DFT results

tetragonal BaTiO₃ (No. 99), B replacing O, substitutional site 1b, coordination number 2 with Ti ligands, mean bond length at the site 2.05 Å
functional: r²SCAN with HSE06 band edges
remark: the perfect host is probably unstable at 0 K; not converged with the cell's size; a charge may not be stable; the host's gap is unsure
(-3/-2) charge transition level above the VBM: 3.29 eV
(-3/-2) charge transition level below the CBM: 0.01 eV

gas-phase Mo(C₄H₆)(CO)₂⁺ production via e⁻ + Mo(C₄H₆)(CO)₃ → Mo(C₄H₆)(CO)₂⁺ + CO + 2e⁻, ligand: butadiene
functional: PBE0-D3(BJ)//ωB97X-D3(BJ)
remark: not checked against measurements; a ground state's spin is unsure
0 K thermochemical limit for the reaction: 9.11 eV

HfO₂:Te (3.12 cat%) in the monoclinic P21/c phase, no applied stress, one SQS realization with cell contents Hf₃₁TeO₆₄
functional: r²SCAN
remark: not checked against measurements
min(apc, bpc, cpc): 5.125 Å
second-longest pseudocubic lattice parameter: 5.184 Å
largest pseudocubic lattice parameter: 5.311 Å

HCN on the Si-terminated (110) surface of Mo₃Si
functional: detailed balance with unit sticking on r²SCAN+rVV10//rev-vdW-DF2
remark: the same calculation in rev-vdW-DF2 missed its lab check on binding energies
log10 of the rate constant for desorption in s⁻¹ at 200 °C: 0.9
log10 of the rate constant for desorption in s⁻¹ at 300 °C: 3.8
log10 of the rate constant for desorption in s⁻¹ at 400 °C: 5.8